## HfSeS in P3m1, no. 156
r²SCAN+rVV10 results
κ_L along the highest-κ direction at 300 K (r2SCAN, BTE): 14.50 W m⁻¹ K⁻¹

## magnesium cadmium selenide MgCd₂Se₃ in Imm2, no. 44
Boltzmann equation in r²SCAN results
coherence fraction κ_C/(κ_P + κ_C) at 300 K from r2SCAN BTE calculations: 1.51 %
lattice thermal conductivity anisotropy ratio κ_max/κ_min at 300 K (BTE, r2SCAN): 1.29
r2SCAN BTE phonon thermal conductivity κ_ph in the direction of poorest heat conduction at 300 K: 4.74 W m⁻¹ K⁻¹
mean phonon Γ/ω at 300 K (r2SCAN BTE): 1.57 %
orientation-averaged phonon thermal conductivity at 300 K from r²SCAN Boltzmann transport calculations: 5.50 W m⁻¹ K⁻¹
mean phonon thermal conductivity κ_ph at 300 K and 20 nm grain size calculated with the r2SCAN functional: 1.44 W m⁻¹ K⁻¹

## mercury beryllium telluride Hg₃BeTe₄ in P4̄3m, no. 215, (331) surface
r²SCAN+rVV10 results
surface formation energy: 0.38 J m⁻²

## zinc titanium oxide Zn₃Ti₂O₇ in Cmc2₁, no. 36, (001) surface, same facet, different termination
DFT (r2SCAN) results
remark: may be polar
surface formation energy: 2.31 J m⁻²

## LiPd2PtB in P-62m, (21-30) surface
DFT (r2SCAN) results
surface formation energy: 1.55 J m⁻²

## Y-Au-In compound Y₂AuIn in Fm3̄m, no. 225
r²SCAN+rVV10 results
shear modulus: 32 GPa
Young's modulus: 84 GPa

## Co2Be3 in Cmcm, (001) surface
DFT (r2SCAN) results
surface formation energy: 2.52 J m⁻²

## Heusler Co₂VAl, (110) surface
DFT (r2SCAN) results
surface formation energy: 2.68 J m⁻²